Calculated properties

r²SCAN+rVV10 predicts that a P-4m2 AlInP2(112) [zincblende (110)]/P-3m1 SnSe2(0001) stack has a work per unit area to separate the interface into two free surfaces of 0.293 J m-2, a shortest interfacial contact distance of 2.25 Å and a dipole-induced potential shift at the interface of -0.504 eV.

r²SCAN+rVV10 predicts that a P-6m2 WN(0001)/I4/mmm In(101) stack has a work per unit area to separate the interface into two free surfaces of 3.22 J m-2, a shortest interfacial contact distance of 2.71 Å and a Φ(film) − Φ(substrate) of 1.27 eV.

r²SCAN+rVV10 with HSE06 band edges predicts that P-4m2 AlGaAs2(112) [zincblende (110)] with a Fm-3m NbN(100) overlayer (remark: this method failed a lab check: a barrier's change between two metals on one substrate) has an n-SBH of 1.10 eV and a p-SBH of 0.653 eV.

r²SCAN+rVV10 predicts that Cu2TeCl [P4mm] has a magnetic moment of 0.00 μ_B/atom.

r²SCAN+rVV10 with HSE06 band edges gives a Ca2N contact to 1L-phosphorene (remark: the sheet didn't stay whole; this method failed a lab check: a barrier's change between two contacts, against spectra) an n-SBH of 0.338 eV and a p-SBH of 1.18 eV.

r²SCAN+rVV10 with HSE06 band edges gives F-43m ZnS(110) with a Fm-3m Pd(110) overlayer (remark: this method failed a lab check: a barrier's change between two metals on one substrate) an n-SBH of 1.59 eV and a p-SBH of 1.82 eV. Measurements on Pd on ZnS find a Schottky barrier for electrons of 1.87 eV (300 K, n-type, highest reported value).

r²SCAN+rVV10 gives an Au(111)/Li2O(111) (antifluorite structure) stack an interlayer distance at the interface of 2.51 Å.

r²SCAN+rVV10 predicts that a P6_3/mmc La(0001)/Fm-3m Au(100) stack, lattice match 4 has a work per unit area to separate the interface into two free surfaces of 3.27 J m-2, a shortest interfacial contact distance of 2.93 Å and a Φ(film) − Φ(substrate) of -1.78 eV.